Compound & Case & Theory & Remark & Result \\
\hline
O vacancy with Mg in place of Hf beside it near the interface of amorphous HfO2 on amorphous SiO2 & 1.2 Å into the amorphous HfO2 from interface 1 & HISS & one site in one model; the glass itself may hold the carrier; a nearby site is lower; a lower state of another sort isn't counted; the same calculation in HSE06 missed its lab check & +1/0 CTL referenced to the VBM of amorphous HfO2 0.49 eV; 0/-2 CTL referenced to the VBM of amorphous HfO2 5.55 eV \\
interstitial O near the interface of amorphous HfO2 on amorphous Al2O3 & 5.1 Å into the amorphous Al2O3 from interface 2, bonded to 2 O at charge +2, bonded to 3 Al at charge -2 & HSE & one site in one model; the glass itself may hold the carrier; the defect moves or rebonds away from this site; its depth differs with its charge; this method missed its lab check & +2/0 CTL referenced to the VBM of amorphous HfO2 0.78 eV; trap level (+2/0) below EC of a-HfO2 4.77 eV; +2/0 CTL referenced to the VBM of amorphous Al2O3 0.65 eV; trap level (+2/0) below EC of a-Al2O3 4.79 eV \\